HSE gives the Y–Zr complex (Y_Al–Zr_Al) in AlN (charge -1, spin 1, about Cs symmetry, nucleus: Al with 4 N at 1.83 to 1.90 Å, 3.2 Å from the atom with the most spin, mean of 2 alike) (remark: sensitive to the k-mesh; the sign means little, as η is near 1) a quadrupole coupling constant CQ(²⁷Al) of -3.14 MHz and a η_EFG of 0.96.
r2SCAN on HSE06 geometries predicts that Y on Al's site next to Zr on Al's site in alpha-Al2O3 (space group R-3c) (charge -1, spin 1, about C1 symmetry, nucleus: Al with 6 O at 1.73 to 2.05 Å, 3.64 Å from the atom with the most spin) has a quadrupole coupling constant CQ(²⁷Al) of -10.7 MHz and an atomic spin population (Voronoi partitioning) of 0.004 electrons.